Computed values

Crystal, Theory, Remark, Result
gas-phase reaction Al(C2H5)F2 → Al(C2H5)F + F, ωB97M(2)//PBE0-D3(BJ), not checked against measurements, reaction enthalpy at 298 K 654.1 kJ mol⁻¹
gas-phase reaction Sn(iPr)Cl3 → SnHCl3 + propene, CCSD(T)//PBE0-D3(BJ), not checked against measurements, reaction enthalpy at 298 K 124.9 kJ mol⁻¹
the gas-phase silylation NbF5 + SiH4 → Nb(SiH3)F4 + HF, PBE0-D3(BJ)//ωB97X-D3(BJ), not checked against measurements, enthalpy of reaction at 298 K 146.7 kJ mol⁻¹
the gas-phase reaction Ti(N(CH3)2)3Cp → Ti(N(CH3)2)3 + Cp, PBE0-D3(BJ), not checked against measurements, reaction enthalpy at 298 K 323.5 kJ mol⁻¹; reaction entropy at 298 K and 1 bar 216 J/(mol K)
gas-phase reaction Co(EtCp)2 → Co(EtCp)(CH3) + cyclo[C(CH2)CHCHCHCH], RPBE//PBE0-D3(BJ), not checked against measurements; a ground state's spin is unsure, reaction enthalpy at 298 K 244.4 kJ mol⁻¹
the gas-phase reaction Al(NEtMe)3 + HF → AlF(NEtMe)2 + HNEtMe, CCSD(T)//PBE0-D3(BJ), not checked against measurements, reaction enthalpy at 298 K -107.1 kJ mol⁻¹
homogeneous gas reaction GaF3 + H → GaF2 + HF (abstraction by H), PBE0-D3(BJ)//ωB97X-D3(BJ), -, enthalpy of reaction at 298 K -57.0 kJ mol⁻¹
gas-phase reaction BH2OH → BHO + H2, PBE0-D3(BJ), not checked against measurements, reaction enthalpy at 298 K 60.9 kJ mol⁻¹; reaction entropy at 298 K and 1 bar 103 J/(mol K)